Simulation summary

Within rev-vdW-DF2//r2SCAN+rVV10, the reaction Hf(NMe2)4 → C8H23HfN4* + H* (by C-H scission; Hf(NMe2)4 = tetrakis(dimethylamido)hafnium) on bare Ir(111) surface (A = 1.02 nm² per cell) (remark: r2SCAN+rVV10 missed its lab check on barriers; crowded by its periodic images) is found to have an E_TS − E_IS, with the adsorbed state as initial state (IS) of 0.80 eV and a ΔE‡ relative to the separated reactants of -2.58 eV. The reaction Si3H8 → SiH2(SiH3)* + SiH3* on amorphous HfO₂ with 6.7 OH/nm² (A = 1.19 nm² per cell) was studied in optB88-vdW//r2SCAN+rVV10 (remark: r2SCAN+rVV10 missed its lab check on barriers; a higher saddle may lie on the way; a lower path may exist; one patch of a glass that a learned potential made; other bonds change too), where its E_TS − E_IS, with the adsorbed state as initial state (IS) equals 1.22 eV and its ΔE‡ relative to the separated reactants equals 0.34 eV. The reaction Hf(NMe2)4 → Hf(NMe2)3* + NMe2* (with further changes of bonds; Hf(NMe2)4 = tetrakis(dimethylamido)hafnium) on bare NiSi(010) surface, indexed in Pnma with b as the shortest axis (A = 1.13 nm² per cell) was studied in optB88-vdW//r2SCAN+rVV10 (remark: r2SCAN+rVV10 missed its lab check on barriers; a lower path may exist; crowded by its periodic images; other bonds change too; the slab has a lower form), where its E_TS − E_IS, with the adsorbed state as initial state (IS) equals 1.14 eV and its ΔE‡ relative to the separated reactants equals -2.00 eV. Within ωB97M-V//r2SCAN+rVV10, the reaction N-H* + Ru(PhEt)(Et-chd) → N-Ru(Et-chd)(PhEt·H)* (Ru(PhEt)(Et-chd) = (1-ethyl-1,4-cyclohexadiene)(ethylbenzene)ruthenium) on amorphous Si₂N₂O substrate exposing 1.7 NH₂, 3.4 OH and 3.4 NH sites per square nanometer (A = 1.18 nm² per cell) (remark: r2SCAN+rVV10 missed its lab check on barriers; a lower path may exist; crowded by its periodic images; its edge-sharing tetrahedra may be unusually reactive; one patch of a glass that a learned potential made; the slab has a lower form) is found to have an E_TS − E_IS, with the adsorbed state as initial state (IS) of 2.46 eV and a ΔE‡ relative to the separated reactants of 1.34 eV. Within optB88-vdW//r2SCAN+rVV10, the reaction Mo(CO)6 → Mo(CO)5* + CO* at a full inhibitor layer of hexafluoroacetylacetone (enol) (bound by Hhfac → C5HO2F6* + ½ H2; 2.8 per nm²) on bare TiN(100) (1.78 nm² cell) (remark: not checked against measurements; from a constrained structure, not a true saddle; its electronic state is in doubt) is found to have an E_TS − E_IS, with the adsorbed state as initial state (IS) of 5.07 eV. Within rev-vdW-DF2//r2SCAN+rVV10, the reaction Ru(dmpd)* + H2 → RuH(dmpd)* + H* (with that H on an atom that held the fragment) on methylated amorphous SiO2 (a model of SiOCH), with 2.8 Si-CH3 and 1.4 OH per nm², carrying the product of O-H* + Ru(dmpd)2 → O-Ru(dmpd)* + Hdmpd (1.45 nm² cell) (remark: not checked against measurements; one patch of a glass that a learned potential made; the precursor's own reaction is doubtful; the slab may have a lower form) is found to have an E_TS − E_IS, with the adsorbed state as initial state (IS) of 1.01 eV, a ΔE‡ relative to the separated reactants of 0.57 eV and an E(adsorbed products) − E(separated reactants) of 0.51 eV. Within RPBE//r2SCAN+rVV10, the reaction RuO3(OH)* + H2 → RuHO2(OH)2* on disordered RuO2 layer on Ru(0001), with 3.8 OH per nm² (a model of ruthenium's native oxide), carrying the product of O-H* + RuO4 → O-RuO3(OH)* (A = 1.57 nm² per cell) (remark: not checked against measurements; its electronic state is in doubt; one patch of a glass that a learned potential made; the reference surface relaxed to a lower form; the surface rearranged as it relaxed) is found to have an E_TS − E_IS, with the adsorbed state as initial state (IS) of 0.79 eV, a ΔE‡ relative to the separated reactants of 1.18 eV and an E(adsorbed products) − E(separated reactants) of -0.18 eV. Within rev-vdW-DF2//r2SCAN+rVV10, the reaction Mo(C6H6)(C6H6·H)* + H2 → MoH(C6H6)(C6H6·H)* + H* (with that H on an atom that held the fragment) on β-Si3N4(0001) with 6.0 OH and 6.0 NH per nm², carrying the product of O-H* + Mo(C6H6)2 → O-Mo(C6H6)(C6H6·H)* (A = 1.50 nm² per cell) (remark: not checked against measurements; a higher saddle may lie on the way; a lower path may exist; the slab has a lower form) is found to have an E_TS − E_IS, with the adsorbed state as initial state (IS) of 0.91 eV and a ΔE‡ relative to the separated reactants of 0.83 eV. The reaction MoO2Cl2 → MoOCl2* + O* on bare Rh(111) (0.99 nm² cell) was studied in optB88-vdW//r2SCAN+rVV10 (remark: r2SCAN+rVV10 missed its lab check on barriers; its electronic state is in doubt; r2SCAN+rVV10's magnetism here may be an artefact), where its E_TS − E_IS, with the adsorbed state as initial state (IS) equals 0.74 eV and its ΔE‡ relative to the separated reactants equals -1.05 eV. The reaction MoCl5 → MoCl4* + Cl* at a full inhibitor layer of butanethiol (bound by BuSH → C4H9S* + H*; 3.6 per nm²) on CoSi₂(111) (bare, Si-Co-Si termination) (A = 1.10 nm² per cell) was studied in r2SCAN+rVV10 (remark: not checked against measurements; from a constrained structure, not a true saddle; the adsorbed precursor is ionized, so this holds only at about one per cell), where its E_TS − E_IS, with the adsorbed state as initial state (IS) equals 0.29 eV. The reaction Co(iPr-amd)2 → Co(iPr-amd)* + iPr-amd* (Co(iPr-amd)2 = bis(N,N'-diisopropylacetamidinato)cobalt) on bare Ru(0001) (1.57 nm² cell) was studied in r2SCAN+rVV10 (remark: this method missed its lab check on barriers; a higher saddle may lie on the way; crowded by its periodic images; the adsorbed molecule has a nearly broken bond), where its E_TS − E_IS, with the adsorbed state as initial state (IS) equals 0.50 eV. The reaction C5H7O2* + H2O → Hacac + OH* at a full inhibitor layer of acetylacetone (enol) (bound by Hacac → C5H7O2* + ½ H2; 2.4 per nm²) on bare Pt(111) surface (A = 1.67 nm² per cell) was studied in optB88-vdW//r2SCAN+rVV10 (remark: r2SCAN+rVV10 missed its lab check on layers' densities and losses; a higher saddle may lie on the way), where its E_TS − E_IS, with the adsorbed state as initial state (IS) equals 1.42 eV and its ΔE‡ relative to the separated reactants equals 1.03 eV. The reaction MoO2Br* + H2 → MoHO2* + HBr on (0001)-oriented AlN (uppermost Al sites ¾ NH₂, ¼ NH₃) with N-bound MoO₂Br left by HBr elimination between MoO₂Br₂ and a surface N-H group (A = 1.00 nm² per cell) was studied in ωB97M-V//r2SCAN+rVV10 (remark: not checked against measurements; an unconfirmed saddle; the polar slab has an unscreened field; the precursor's own reaction is doubtful), where its E_TS − E_IS, with the adsorbed state as initial state (IS) equals 1.66 eV and its ΔE‡ relative to the separated reactants equals 1.57 eV. Within optB88-vdW//r2SCAN+rVV10, the reaction Mo(NMe2)3* + H2 → MoH(NMe2)2* + HNMe2 on Si(100)-(2×1), with one H on each dimer atom, carrying the product of Si-H* + Mo(NMe2)4 → Si-Mo(NMe2)3* + HNMe2 (A = 1.18 nm² per cell) (remark: not checked against measurements; a lower path may exist; the precursor's own reaction is doubtful) is found to have an E_TS − E_IS, with the adsorbed state as initial state (IS) of 1.16 eV and a ΔE‡ relative to the separated reactants of 0.94 eV. Within r2SCAN+rVV10, the reaction Ru(tmm)(CO)3 → C7H5O3Ru* + H* (by C-H scission, on the surface's metal atoms; Ru(tmm)(CO)3 = tricarbonyl(trimethylenemethane)ruthenium) on bare tetragonal W₂N(001), β-Mo₂N-type (A = 1.46 nm² per cell) (remark: this method missed its lab check on barriers; the adsorbed molecule has a nearly broken bond; the slab has a lower form) is found to have an E_TS − E_IS, with the adsorbed state as initial state (IS) of 0.59 eV. Within RPBE//r2SCAN+rVV10, the reaction RuCp2 → C10H9Ru* + H* (by C-H scission; RuCp2 = bis(cyclopentadienyl)ruthenium) on bare Co(0001) surface (A = 0.84 nm² per cell) (remark: r2SCAN+rVV10 missed its lab check on barriers; a higher saddle may lie on the way; crowded by its periodic images; the adsorbed molecule has a nearly broken bond) is found to have an E_TS − E_IS, with the adsorbed state as initial state (IS) of 0.78 eV.